Simulation summary

r2SCAN meta-GGA predicts that neutral antisite copper on the aluminum sublattice (Cu$_{Al}$) in Sc$_{4}$Ag$_{2}$CuAl [R$\bar{3}$m] (32 atoms per supercell, pure elements as reference) has a defect formation enthalpy ΔH$_{f}$ of 0.62 eV. r2SCAN meta-GGA gives Pd substituting for Si in Mg2SiO4 [Fd-3m] (1 in 8) a net magnetic moment of the simulation cell (spin only) of 4 μB and a largest atomic spin magnetic moment of 1.699 μB. r2SCAN meta-GGA gives MnBSi [P21/m] a volume per atom of 9.8 Å³/atom. DFT (PBEsol) predicts that ordered Nb$_{2}$Te$_{2.5}$S$_{0.5}$ [Cm] has a D(E) averaged from about 0.4 eV below to about 0.4 eV above E$_{F}$ of 0.524 states/eV per atom. HSE06 hybrid DFT predicts that Hf$_{2}$VCN$_{2}$ [P3m1] has a D(E) averaged from about 0.2 eV below to about 0.2 eV above E$_{F}$ of 0.287 states/eV per atom. r2SCAN meta-GGA predicts that a neutral zinc-site vacancy (V$_{Zn}$) (site 4 of 7) in CdZn$_{7}$S$_{6}$Se$_{2}$ [P3m1] (48 atoms per supercell) (remark: doubtful: the moment doesn't fit the electron count, so bands are partly filled on this k-mesh) has a net magnetic moment of the simulation cell (spin only) of 0.750 μB and a largest atomic spin magnetic moment of 0.105 μB. r2SCAN+rVV10 predicts that the (10$\bar{1}$0) surface of Sr$_{2}$RuGa$_{3}$ [P6$_{3}$/mmc] (9.9 Å thick) has a theoretical energy gap of 0.00 eV. DFT-LDA predicts that the (100) surface of Ni$_{3}$Sn [I4/mmm] (3.8 Å thick) (remark: doubtful: the average over energy may be far from the value at the Fermi level itself, and can even change the other way) has a D(E) averaged from about 0.2 eV below to about 0.2 eV above E$_{F}$ of 1.437 states/eV per atom. r2SCAN+rVV10 predicts that a vanadium dopant on a zinc site in ordered Hg$_{0.75}$Zn$_{0.25}$Te [R3m] (1/4 substitution) has a net magnetic moment of the simulation cell (spin only) of 2.926 μB and a largest atomic spin magnetic moment of 2.619 μB. r2SCAN+rVV10 gives MgHfIr$_{2}$ [P4/mmm] a theoretical electronic gap between occupied and empty levels of 0.000 eV. rVV10 gives ordered WSe$_{0.5}$Te$_{1.5}$ [P2/m] (remark: without LO-TO splitting) an ω$_{max}$(Γ) of 250 cm⁻¹. TM gives TaSn$_{3}$S$_{2}$Se$_{6}$ [P2/m] a D(E) averaged from about 0.4 eV below to about 0.4 eV above E$_{F}$ of 0.212 states/eV per atom.